crystal, system, functional, remark, result
"silicon (100)-(2×1) with a single chlorine on each dimer atom, after 6.8 Cl per nm² are replaced by fluorine", "reaction Cl(surface) + HF(g) → F(surface) + HCl(g), 1.18 nm² surface cell", (RPA+rSE)@PBEsol//r2SCAN+rVV10, r2SCAN+rVV10 missed its lab check on metals, mean differential reaction energy over the range from zero to this coverage -0.25 eV
"wurtzite AlN (11-20) slab model (space group P63mc, 10 cation layers, no substrate)", after adsorption of 1 NH3 per 27 Å² on each of the two surfaces, r2SCAN+rVV10, not checked against measurements, "interlayer relaxation between cation layers 1 and 2 relative to the bulk (numbered from the surface, averaged over both faces) -5.5 %; interlayer relaxation between cation layers 2 and 3 relative to the bulk (numbered from the surface, averaged over both faces) 1.1 %; interlayer relaxation between cation layers 3 and 4 relative to the bulk (numbered from the surface, averaged over both faces) -0.2 %; interlayer relaxation between cation layers 4 and 5 relative to the bulk (numbered from the surface, averaged over both faces) 0.1 %; interlayer relaxation between cation layers 5 and 6 relative to the bulk (numbered from the surface, averaged over both faces) 0.0 %"
amorphous In-Ga-Zn-O (In:Ga:Zn = 5:1:3), "O atom (bonded to 2 In and 2 Zn; to 3 In and 2 Zn without the defect; 2.65 Å from the defect) at an O vacancy holding one H (charge +1; as H on metal; the missing O was bonded to 3 In and 1 Zn; nearest metals In at 2.0 Å, In at 2.4 Å, In at 2.5 Å, Zn at 2.9 Å and In at 3.4 Å)", r²SCAN, such values missed their lab check; a learned potential made the glass; the structure isn't a minimum in HSE06, ¹⁷O QCC (C_Q) -1.86 MHz; asymmetry parameter of the nuclear quadrupole interaction 0.72
an O vacancy in amorphous InGaZnO4 (cooled at 3 K/ps), "168-atom sample no. 4, Fermi level at the conduction band minimum, against ½O2", HISS, a learned potential made the glass; not checked against measurements, "defect formation energy at the lowest-energy site, q = +2 2.87 eV; defect formation energy at the lowest-energy site, q = 0 3.17 eV"